compound  space group  method  net moment [μB/atom]
AcPt2Ra  Pmn21  r²SCAN  0.0
lithium iron dioxide  Fd-3m  r2SCAN+U  1.2
CsIrS2  P63/mmc  r²SCAN  0.0
BaISb  P4/nmm  r2SCAN+rVV10  0.0